{"compound": "ruthenium solute at the Σ3[1-10](112) symmetrical tilt grain boundary in body-centered cubic tungsten", "system": "0.74 nm² per solute atom", "method": "r²SCAN", "remark": "this method missed its lab check", "solute segregation energy to the lowest-energy site from a substitutional site in bulk W (negative if bound) [eV]": -0.63}